formula; system; theory; remark; core-level Hf 4f7/2 binding-energy shift (relative to the substrate's own line) [eV]
fluorinated monoclinic HfO2(-111) surface (18.3 F/nm²); "surface Hf atom (bonded to 3 O and 4 F, and to S of the adsorbate; 2.1 Å below the adsorbate-free surface's top heavy atom) beside intact adsorbed EtSH, areal coverage of 0.76 per square nanometer"; HSE06 ΔSCF on r2SCAN+rVV10 geometries; "its lab check passed, but had no case like this; the surface is metastable, as it has a lower form; a bond of the surface opens; less sure for a transition metal in a compound"; 0.88